With r2SCAN+rVV10 shifted to the HSE06 gap, we obtain for BiInSe3 (space group R3m) a zero-frequency electronic refractive index of 3.58, a high-frequency dielectric constant of 12.9, a refractive index at 589 nm of 4.90, an optical anisotropy Δn in the long-wavelength limit of 0.009, a birefringence at 589 nm of 0.162 and a photon energy at which the direct absorption coefficient reaches 1 μm⁻¹ of 1.46 eV.